Simulation summary

Formula & Space group & Case & Theory & Remark & Result \\
\hline
CdMg$_2$N$_2$ & I4/mmm, tetragonal & (110)-oriented surface, 6.6 Å slab & r2SCAN+rVV10 & - & surface formation energy 0.80 J/m^2 \\
Ca$_8$Sb$_6$Sr & R$\bar{3}$, rhombohedral & Se-for-Sb substitution (SeSb), 1 in every 12 substituted & DFT (r2SCAN) & doubtful: it relaxed to a cell whose proportions differ from the given one's by over 8% & energy of substitution -0.66 eV \\
Pt$_5$S$_2$Se$_6$Te$_2$ & Cm, monoclinic & neutral Pt-site vacancy (VPt) (next to 4 Se and 2 Te), cell size N$_{atoms}$ = 30 & GFN1-xTB (tight binding) & - & density of electronic states g(E) within roughly 0.4 eV on either side of the Fermi level 0.404 states/eV per atom \\
Nb$_4$Si$_3$W & I4/mcm, tetragonal & (101)-oriented surface, 6.7 Å slab & hybrid DFT (HSE06) & doubtful: it includes the strain energy of another functional's geometry & surface formation energy 2.52 J/m^2 \\
LaLuO$_2$ & R$\bar{3}$m, rhombohedral & (11$\bar{2}$0)-oriented surface, 8.4 Å slab & WC & - & density of electronic states g(E) within roughly 0.2 eV on either side of the Fermi level 0.516 states/eV per atom \\
BaLaNO & R3m, rhombohedral & (11$\bar{2}$0)-oriented surface, 7.5 Å slab & DFT (r2SCAN) & - & theoretical lowest direct band-gap energy E$_{dir}$ 1.335 eV \\
CCrNNb & R3m, rhombohedral & Sn-for-Nb substitution (SnNb), 1 in every 7 substituted & DFT (r2SCAN) & - & energy of substitution 4.98 eV \\
Ca3Mg7In4 & P-1 & neutral H interstitial, 28-atom cell & DFT (r2SCAN) & - & density of electronic states g(E) within roughly 0.4 eV on either side of the Fermi level 0.411 states/eV per atom \\
Ag$_3$CsP$_2$Rb$_2$ & R$\bar{3}$m, rhombohedral & - & DFT (r2SCAN) & - & enthalpy of formation -0.42 eV per atom \\
HgSeTeZn & Pmn2$_1$, orthorhombic & - & MACE-MPA-0 (machine-learned potential) & - & enthalpy of formation -0.38 eV per atom \\
Co$_3$Mn$_4$ & R$\bar{3}$, rhombohedral & neutral Co on the Mn site (CoMn) (next to 8 Mn), 28-atom host supercell, Co-rich regime & DFT (PBEsol) & doubtful & defect formation enthalpy ΔH$_f$ 0.02 eV \\
C$_9$Ge$_5$Si$_2$ & P1, triclinic & Sb-for-Ge substitution (SbGe) (site 2 of 5), 1 in every 15 substituted & DFT (r2SCAN) & - & density of electronic states g(E) within roughly 0.4 eV on either side of the Fermi level 0.152 states/eV per atom \\
Al$_2$Cu$_2$NiPtTa$_2$ & P$\bar{4}$m2, tetragonal & - & SG4 & - & average volume per atom 14.1 Å^3/atom \\
SnGe3Se8 & C2 & neutral Ge vacancy (site 1 of 2), 36-atom cell, from the pure elements & PET-OMat-S (machine-learned potential) & - & defect formation enthalpy ΔH$_f$ 2.39 eV \\
AsCuGeS & R3m, rhombohedral & (11$\bar{2}$0)-oriented surface, 9.6 Å slab & HSE12s & - & ionization energy 5.56 eV \\
BiIn$_2$Sb$_3$Te$_9$ & Cm, monoclinic & - & BEEF-vdW & doubtful: it includes the strain energy of another functional's geometry & enthalpy of formation -0.15 eV per atom \\
O$_6$TaTiV$_2$ & R3, rhombohedral & neutral Ti on the vanadium site (Ti$_\text{V}$) (site 2 of 2), cell size N$_{atoms}$ = 40 & DFT (LDA) & - & density of electronic states g(E) within roughly 0.4 eV on either side of the Fermi level 0.555 states/eV per atom; spin polarization ratio near the Fermi energy 23.68 %; total magnetization of the cell 13.45 Bohr magnetons; largest local magnetic moment (spin contribution) 1.940 Bohr magnetons \\
Ga$_5$InS$_2$Te$_4$ & Cm, monoclinic & 2D slab, layer count 2 & r2SCAN+D3(BJ) & doubtful & electron affinity (EA) 3.91 eV \\
PbZnTe2 & R3m & - & sX-LDA & - & theoretical E$_g$ 0.95 eV \\
WTi2O6 & P-31m & - & DFT (r2SCAN) & - & average volume per atom 10.5 Å^3/atom \\
CrB-type NbB & Cmcm & Cl substituting for B, 1 in 14 & SevenNet-l3i5 (machine-learned potential) & - & energy of substitution 2.75 eV \\
FeKSSe & P2, monoclinic & neutral Fe-site vacancy (VFe) (site 2 of 2), cell size N$_{atoms}$ = 48 & DFT (PBEsol) & doubtful & theoretical widest band gap in the vicinity of the Fermi level 0.232 eV \\
NbS$_{12}$V$_3$ & P1, triclinic & - & rev-vdW-DF2 & - & average volume per atom 17.3 Å^3/atom \\
Ge$_2$Mg$_4$PdPt & P$\bar{6}$m2, hexagonal & (11$\bar{2}$0)-oriented surface, 4.4 Å slab & optB88-vdW & - & density of electronic states g(E) within roughly 0.2 eV on either side of the Fermi level 0.463 states/eV per atom \\